First-principles data

With PBEsol, we obtain for Cs3Au2I (Immm) (uniaxial [001] strain of -2%) (remark: without LO-TO splitting) a highest phonon wavenumber at q = 0 (without LO–TO splitting) of 85 1/cm.